Computed values

When a (100) slab of tetragonal Ag2InGaTe4 in I-42m (9.4 Å film) is calculated with r2SCAN, the E_vac − E_VBM is 4.91 eV.

When a (010) slab of monoclinic AgCdInSe3 in Cm (10.7 Å film) is calculated with PBEsol+D3, the E_vac − E_VBM is 5.51 eV.

When a (010) slab of monoclinic In2MnZr2S6 in C2/m (10.9 Å film) is calculated with AM05 (remark: not the ground state), the E_vac − E_VBM is 5.04 eV.

When a (010) slab of monoclinic AuGaS2 in Cc (12.6 Å film) is calculated with HSE06, the E_vac − E_VBM is 6.41 eV.

When the (11-20) surface of KPF6 in R-3 (11.0 Å film) is calculated with PBEsol, the E_vac − E_VBM is 9.15 eV.

We ran r2SCAN on a (010) slab of orthorhombic dicalcium manganate (Ca2MnO4) in Pbam (13.9 Å film) and found that its E_vac − E_VBM is 4.53 eV.

We ran r2SCAN on a (010) slab of monoclinic In2Al3As5 in Cm (8.3 Å film) and found that its E_vac − E_VBM is 5.46 eV.

We ran HSE06+D3(BJ) on a nanosheet of monoclinic Hf2Ti2SnS10 in C2/m (1 layer) and found that its E_vac − E_VBM is 6.91 eV.

When a film with its surfaces parallel to the (001) planes of Pb3S2Br2 (about 8 Å thick (on the ordered crystal's own axes), with I for the outermost Br) is calculated with optB86b-vdW, the E_vac − E_VBM is 5.50 eV.

We ran r2SCAN on a (10-11) slab of trigonal CaIr2O6 in P-31m (9.9 Å film) (remark: doubtful) and found that its E_vac − E_VBM is 5.42 eV.

When a (100) slab of orthorhombic Ba3GeO in Pnma (7.5 Å film) is calculated with r2SCAN+rVV10, the E_vac − E_VBM is 1.91 eV.

When a (001) slab of α-silver vanadium trioxide (5.3 Å film) is calculated with r2SCAN+D3(BJ), the E_vac − E_VBM is 7.20 eV.

We ran PBEsol on the (11-20) surface of SrCuAs in P-6m2 (10.4 Å film) and found that its E_vac − E_VBM is 2.96 eV.

We ran optB88-vdW on a (100) slab of orthorhombic Na2PdSe2 in Cmc21 (7.4 Å film) and found that its E_vac − E_VBM is 3.90 eV.

We ran BEEF-vdW on a (010) slab of orthorhombic BaCu2Te2 in Pnma (4.4 Å film) and found that its E_vac − E_VBM is 4.14 eV.

We ran HISS+SOC on a (110) slab of tetragonal Ti2Ni2AlBi in I-42d (10.3 Å film) and found that its E_vac − E_VBM is 4.20 eV.